Calculated properties

Task: estimate the r²SCAN on r²SCAN+rVV10 geometries result for a surface Hf atom (bonded to 6 O, and to O of the adsorbate; 1.6 Å below the adsorbate-free surface's top heavy atom) beside reacted W(CO)6 (turned into C6H2NO6W (with NH2 from the slab, on Hf)) on amine-functionalized monoclinic HfO2(001) bearing 3.8 bridging NH2 and 3.8 bridging OH groups per square nanometer (0.95 nm⁻² coverage) (remark: the surface is metastable, as it has a lower form; other products may be lower).
Answer: initial-state Bader charge of Hf (no core hole) 2.65 e and Bader charge on core-ionised Hf, counting the hole's positive charge 2.79 e